Task: estimate the r2SCAN meta-GGA result for CaLiGa3 (space group I-4m2) (-4.5% uniaxial strain along [100]).
Answer: near-Fermi-level density of states (DOS, window half-width ≈ 0.2 eV) 0.327 states/eV per atom, elastic strain energy 9.516 meV atom⁻¹ and axial stress under uniaxial loading (tensile positive) -3.274 GPa

Task: estimate the HSE06 hybrid DFT result for tetragonal Sn5Si3 (space group No. 115) (+3.38% [110]/[001] shear strain).
Answer: near-Fermi-level density of states (DOS, window half-width ≈ 0.2 eV) 0.028 states/eV per atom

Task: estimate the r2SCAN meta-GGA result for trigonal Co5Al3 (space group No. 156) (at the lattice parameters of Cu5Al3).
Answer: near-Fermi-level density of states (DOS, window half-width ≈ 0.2 eV) 0.595 states/eV per atom, spin polarisation near the Fermi level -51.52 % and largest local spin magnetic moment μ_spin 2.065 μB

Task: estimate the SCAN result for TiTaMoIr (space group F-43m).
Answer: near-Fermi-level density of states (DOS, window half-width ≈ 0.2 eV) 0.239 states/eV per atom and mean Fermi speed 4.630 10⁵ m/s

Task: estimate the rev-vdW-DF2 result for trigonal TiPt2Se3Te3 (space group No. 157) (+2.4% equibiaxial strain in (0001), other strain components zero).
Answer: near-Fermi-level density of states (DOS, window half-width ≈ 0.2 eV) 0.218 states/eV per atom, elastic strain energy 11.75 meV atom⁻¹ and average in-plane normal stress (+ tensile, − compressive) 3.194 GPa

Q: What does DFT-LDA give for Ga2AlP2As (space group I4/mmm)?
A: The near-Fermi-level density of states (DOS, window half-width ≈ 0.2 eV) is 0.493 states/eV per atom.

Q: What does OFR2 give for cubic LaRuZn4 (space group No. 216)?
A: The near-Fermi-level density of states (DOS, window half-width ≈ 0.2 eV) is 0.610 states/eV per atom.

Task: estimate the LAK result for tetragonal Y6Al2CN (space group No. 123).
Answer: near-Fermi-level density of states (DOS, window half-width ≈ 0.2 eV) 0.286 states/eV per atom

Task: estimate the rSCAN result for Zr2MoC2 (space group P-6m2) (on the lattice of Ti2MoC2).
Answer: near-Fermi-level density of states (DOS, window half-width ≈ 0.2 eV) 0.275 states/eV per atom

Task: estimate the DFT-LDA result for NiAs-type AlAs (space group P63/mmc) (-2% biaxial strain in the (0001) plane).
Answer: near-Fermi-level density of states (DOS, window half-width ≈ 0.2 eV) 0.228 states/eV per atom, mean Fermi speed 6.169 10⁵ m/s and average in-plane normal stress (+ tensile, − compressive) -3.540 GPa

Q: What does MS-PBEl give for rhombohedral MgTa2Pt4Zn (space group No. 166)?
A: The near-Fermi-level density of states (DOS, window half-width ≈ 0.2 eV) is 0.624 states/eV per atom.

Q: What does DFT (PBEsol) give for tetragonal LaIrAl6 (space group No. 123)?
A: The near-Fermi-level density of states (DOS, window half-width ≈ 0.2 eV) is 0.353 states/eV per atom.